Crystal	System	Method	Remark	gas-phase ΔEel part of the activation Gibbs energy at 25 °C [kJ/mol]	Continuum solvation correction ΔΔG_solv to the free-energy barrier at 25 °C [kJ/mol]	Zero-point correction to the Gibbs free energy barrier at 25 °C [kJ/mol]	Thermal enthalpy contribution to the Gibbs free energy of activation at 25 °C [kJ/mol]	Entropic contribution (−TΔS‡) to the Gibbs free energy of activation at 25 °C [kJ/mol]
the aqueous cleavage of the Ga-As bond of GaCl2(H2O)-AsH2 (a cluster model of GaAs) by OH⁻	3 further explicit waters, etchant at 1 mol/L, hydrolysis	ωB97M-V/SMD//B3LYP-D4	this method missed its lab check; the metal has fewer neighbors than in many solids, so may react far more easily than its film; the metal may hold too few waters; ωB97M-V's barriers on metals are below measured ones	132.2	-24.4	-2.2	-2.7	4.6
reaction in which aqueous H2O2 oxidizes the germanium–germanium bond of the GeH(GeH3)(SiH3)-GeH3 cluster model for SiGe	single-step oxidation in 1 M etchant, 3 extra water molecules treated explicitly	ωB97M-V/SMD//B3LYP-D4	this method missed its lab check; B3LYP-D4 and ωB97M-V disagree, so the saddle may be misplaced; probably too high, as this functional overestimates saddles with a long O-O bond; ωB97M-V's barriers for Ge and SiGe are far above those from measured etch rates	81.8	49.5	-1.9	0.6	53.0
acid-assisted (H3O⁺) Si–N bond breaking by H2O at Si(NH2)2-NH in the Si3N4 model ring Si(NH2)2NH(SiH2NH)2 in aqueous medium	with 3 extra explicit water molecules and 1 M etchant, via an associative route	ωB97M-V/SMD//B3LYP-D4	this method missed its lab check; probably overstates the barrier, as another protonated group would leave first; another path, with a much lower barrier, may be taken instead; ωB97M-V's Si-N barriers are far below those from measured etch rates	99.4	-33.3	-3.6	-4.0	10.3
neutral In–P bond hydrolysis in In(OH)2(H2O)–PH2 (InP cluster model) in water	hydrolytic cleavage in neat water with 3 additional explicit waters	ωB97M-V/SMD//B3LYP-D4	this method missed its lab check; rough, as its top isn't a saddle; the metal has fewer neighbors than in many solids, so may react far more easily than its film; the metal may hold too few waters; ωB97M-V's barriers on metals are below measured ones	183.4	-52.2	-20.1	7.1	-19.6
aqueous cleavage of the Ti-O bond of Ti(OH)3-OSi(OH)3 (a cluster model of a silicate of Ti) by water	hydrolytic cleavage in neat water with 3 additional explicit waters	ωB97M-V/SMD//B3LYP-D4	this method missed its lab check; the metal has fewer neighbors than in many solids, so may react far more easily than its film; the metal may hold too few waters; ωB97M-V's barriers on metals are below measured ones; forms with a further bridge, which can be much lower, were left out	33.7	5.4	-6.7	-0.7	0.3
the aqueous cleavage of the Ga-O bond of Ga(OH)2(H2O)-OSn(OH)3 (a cluster model of an oxide of In, Ga, Zn or Sn, such as IGZO or ITO) by H3PO4	3 further explicit waters, etchant at 1 mol/L, a path on which the metal first binds the new group	ωB97M-V/SMD//B3LYP-D4	this method missed its lab check; rough, as its top isn't a saddle; the metal has fewer neighbors than in many solids, so may react far more easily than its film; the metal may hold too few waters; ωB97M-V's barriers on metals are below measured ones; forms with a further bridge, which can be much lower, were left out	31.6	26.2	-11.8	1.0	-4.4
OH⁻-induced Si–N scission of Si(OSiH3)2(OH)-NHSiH3 (SiON cluster model) in water	with 3 extra explicit water molecules and 1 M etchant, via an associative route	ωB97M-V/SMD//B3LYP-D4	this method missed its lab check; ωB97M-V's Si-N barriers are far below those from measured etch rates	17.6	22.0	-3.3	-7.2	17.8
cleavage of the Si–Si bond in the Si cluster model Si(SiH3)2(OH)-SiH3 by HF in water	no further explicit waters, etchant at 1 mol/L, direct path with no adduct	ωB97M-V/SMD//B3LYP-D4	this method missed its lab check	135.6	-5.9	-1.2	-3.1	35.2
aqueous cleavage of the Hf-O bond of Hf(OH)3-OTi(OH)3 (a cluster model of doped or mixed HfO2) by H2O2 (keeping its O-O bond)	3 additional explicit H₂O, etchant at 1 mol L⁻¹, path starting with binding of the new group at the metal center	ωB97M-V/SMD//B3LYP-D4	this method missed its lab check; the metal has fewer neighbors than in many solids, so may react far more easily than its film; the metal may hold too few waters; ωB97M-V's barriers on metals are below measured ones; forms with a further bridge, which can be much lower, were left out	56.0	19.9	-2.7	-4.3	7.9
the aqueous cleavage of the Si-F bond of SiH3-F by water (helped by HF)	3 further explicit waters, etchant at 1 mol/L, associative path	ωB97M-V/SMD//B3LYP-D4	this method missed its lab check	33.4	-15.7	-0.2	-1.3	47.4
the aqueous cleavage of the Sn-O bond of Sn(OH)3-OGa(OH)2(H2O) (a cluster model of an oxide of In, Ga, Zn or Sn, such as IGZO or ITO) by H2O2 (keeping its O-O bond)	3 further explicit waters, etchant at 1 mol/L, a path on which the metal first binds the new group	ωB97M-V/SMD//B3LYP-D4	this method missed its lab check; the metal has fewer neighbors than in many solids, so may react far more easily than its film; the metal may hold too few waters; ωB97M-V's barriers on metals are below measured ones; forms with a further bridge, which can be much lower, were left out	93.8	-35.9	-8.9	-2.8	6.0
HCl attack on an InF2(H2O)-OIn(OH)2(H2O) cluster representing In2O3 with In–O bond rupture in aqueous medium	pathway with the new ligand coordinating to the metal first, 3 additional explicit waters, preformed etchant complex at 1 mol/L	ωB97M-V/SMD//B3LYP-D4	this method missed its lab check; the metal has fewer neighbors than in many solids, so may react far more easily than its film; the metal may hold too few waters; ωB97M-V's barriers on metals are below measured ones; forms with a further bridge, which can be much lower, were left out	14.9	38.3	-2.4	-3.4	6.0
the aqueous cleavage of the Si-O bond of Si(OH)2F-OSiH3 (a cluster model of SiO2) by water (helped by H2SO4)	3 further explicit waters, etchant at 1 mol/L, its parts already together, associative path	ωB97M-V/SMD//B3LYP-D4	this method missed its lab check	-42.2	34.2	12.1	-4.4	63.9
the aqueous cleavage of the Si-N bond of SiH(OH)2-NHSiH3 (a cluster model of silicon nitride) by water (helped by H3PO4)	3 further explicit waters, etchant at 1 mol/L, associative path	ωB97M-V/SMD//B3LYP-D4	this method missed its lab check; ωB97M-V's Si-N barriers are far below those from measured etch rates	-73.9	42.0	18.7	-4.5	63.7
the aqueous cleavage of the Si-C bond of Si(OH)F2-CH3 (a cluster model of a low-k organosilicate) by F⁻	3 further explicit waters, etchant at 1 mol/L, associative path	ωB97M-V/SMD//B3LYP-D4	this method missed its lab check	40.0	41.4	6.0	-7.2	71.3
the aqueous cleavage of the W-O bond of WO2(OH)-OWO2OH (a cluster model of WO3) by HO2⁻ (keeping its O-O bond)	3 further explicit waters, etchant at 1 mol/L, a path on which the metal first binds the new group	ωB97M-V/SMD//B3LYP-D4	this method missed its lab check; rough, as its top isn't a saddle; the metal has fewer neighbors than in many solids, so may react far more easily than its film; the metal may hold too few waters; ωB97M-V's barriers on metals are below measured ones; forms with a further bridge, which can be much lower, were left out	12.7	14.4	-1.7	-2.6	3.9
Si-O bond cleavage in Si(OH)3-OH by HCl in aqueous solution	associative route in 1 M pre-associated etchant with 3 extra explicit solvent waters	ωB97M-V/SMD//B3LYP-D4	this method missed its lab check	-51.6	63.7	10.9	2.3	46.4
the aqueous cleavage of the Si-O bond of Si(OH)3-OSiF3 (a cluster model of SiO2) by H3PO4	3 further explicit waters, etchant at 1 mol/L, associative path	ωB97M-V/SMD//B3LYP-D4	this method missed its lab check	-98.1	95.8	10.5	-6.1	69.1
oxidative attack of H2O2 together with HF on the Si–Si bond of the silicon model cluster SiH(SiH3)2-SiH3 in water	3 extra explicit H2O, preassociated etchant at 1 mol/L, multistep oxidation	ωB97M-V/SMD//B3LYP-D4	this method missed its lab check	99.9	-24.2	-3.7	0.2	52.0
wet-etch reaction in which liquid water breaks the Ge-Ge bond of germanium modeled as a GeH(GeH3)(OH)-GeH3 cluster	direct pathway with no adduct intermediate, in pure water, 3 extra water molecules treated explicitly	ωB97M-V/SMD//B3LYP-D4	this method missed its lab check; ωB97M-V's barriers for Ge and SiGe are far above those from measured etch rates	183.1	-77.4	-4.1	1.4	38.7
the aqueous cleavage of the Si-O bond of Si(CH2Cl)(OH)2-OSiH3 (a cluster model of a low-k film or a silane's monolayer) by OH⁻	3 further explicit waters, etchant at 1 mol/L, associative path	ωB97M-V/SMD//B3LYP-D4	this method missed its lab check	61.1	-7.1	-2.9	-2.2	5.1
the aqueous cleavage of the Si-O bond of Si(NHSiH3)(OSiH3)(OH)-OSiH3 (a cluster model of silicon oxynitride) by HF	3 further explicit waters, etchant at 1 mol/L, associative path	ωB97M-V/SMD//B3LYP-D4	this method missed its lab check	-1.7	-9.2	9.4	-2.5	59.3
the aqueous oxidation of the Ge-Si bond of Ge(SiH3)(OH)2-SiH3 (a cluster model of SiGe) by H2O2 with HCl	3 further explicit waters, etchant at 1 mol/L, its parts already together, multistep oxidation	ωB97M-V/SMD//B3LYP-D4	this method missed its lab check; ωB97M-V's barriers for Ge and SiGe are far above those from measured etch rates	-1.5	25.6	2.8	-0.5	54.1
splitting of the silicon model compound SiH(SiH3)2-SiH3 at the Si-Si bond by the OH⁻ anion in water	with 3 extra explicit water molecules and 1 M etchant, via an associative route	ωB97M-V/SMD//B3LYP-D4	this method missed its lab check	-74.5	75.9	9.3	-0.5	53.6
Si-Cl bond breaking in SiH3-Cl (etch species: OH⁻, solvent: water)	microsolvated by 3 additional H2O, c(etchant) = 1 mol/L, direct path without an adduct	ωB97M-V/SMD//B3LYP-D4	this method missed its lab check; rough, as its top isn't a saddle	-23.7	9.5	5.1	3.3	38.8
the aqueous cleavage of the Si-Cl bond of Si(OSiH3)(OH)2-Cl (a cluster model of SiO2 with leftover Cl) by water	3 further explicit waters, in pure water, direct path with no adduct	ωB97M-V/SMD//B3LYP-D4	this method missed its lab check	-4.6	-4.2	5.6	1.6	41.2
acidic Sn–N hydrolysis of Sn(OH)3-NHSn(OH)3 (oxidized Sn nitride surface cluster) with H3O⁺(aq)	microsolvated by 3 additional H2O, c(etchant) = 1 mol/L, bond hydrolysis	ωB97M-V/SMD//B3LYP-D4	this method missed its lab check; rough, as its top isn't a saddle; the metal has fewer neighbors than in many solids, so may react far more easily than its film; the metal may hold too few waters; ωB97M-V's barriers on metals are below measured ones; forms with a further bridge, which can be much lower, were left out	76.5	-9.8	-10.2	0.9	-2.8
F⁻-induced Si–O bond scission in the SiO2 model cluster Si(OH)3-OSi(OH)3 in water	no further explicit waters, etchant at 1 mol/L, associative path	ωB97M-V/SMD//B3LYP-D4	this method missed its lab check; with so few waters the separated reactants lie too high, so the etchant seems too reactive	14.1	22.2	2.9	-1.4	2.0
aqueous cleavage of the Si-O bond of Si(CH3)-O at a corner of the cage Si4O6, whose other corners bear H (a cluster model of a low-k organosilicate) by HF with H3O⁺	associative route in 1 M pre-associated etchant with 3 extra explicit solvent waters	ωB97M-V/SMD//B3LYP-D4	this method missed its lab check	87.2	-77.5	9.4	0.5	55.3
the aqueous oxidation of the Si-Si bond of SiH(SiH3)2-SiH3 (a cluster model of silicon) by H2SO5	3 further explicit waters, etchant at 1 mol/L, its parts already together, one-step oxidation	ωB97M-V/SMD//B3LYP-D4	this method missed its lab check; probably too high, as this functional overestimates saddles with a long O-O bond	109.8	-24.1	0.2	2.8	47.4
wet-etch step in which aqueous HF and H3O⁺ together break the Si-O bond of SiH(OSiH3)2-OSiH3 (a cluster representing HSQ)	associative route in 1 M pre-associated etchant with 3 extra explicit solvent waters	ωB97M-V/SMD//B3LYP-D4	this method missed its lab check	11.5	-7.4	11.2	-1.4	61.2
aqueous-phase scission of the germanium–silicon bond in Ge(SiH3)2(OH)-SiH3 (a molecular model for SiGe) by the HF2⁻ ion	microsolvated by 3 additional H2O, c(etchant) = 1 mol/L, direct path without an adduct	ωB97M-V/SMD//B3LYP-D4	this method missed its lab check; a structure keeps a stray imaginary mode; ωB97M-V's barriers for Ge and SiGe are far above those from measured etch rates	62.8	25.7	3.4	-0.4	55.9